Computed values

PBE0-D3(BJ) on r2SCAN+rVV10 geometries run on Si4O5N2 glass, one Ne atom, most stable site in a single supercell, center 2.74 Å from the nearest unperturbed host atom, shortest guest–host distance d(Ne–O) = 2.77 Å (remark: not checked against measurements; a learned potential made the glass) finished: gas insertion energy E_ins (w.r.t. the free gas, negative for binding) = -0.05 eV
DD-PBE0 on r2SCAN geometries run on aluminum interstitial in amorphous Na2Si2O5, defect charge +3, EF at mid-gap, mean over cells (lowest-energy site in each) (remark: not checked against measurements; a learned potential made the glass) finished: incorporation energy relative to an isolated Al atom = -9.02 eV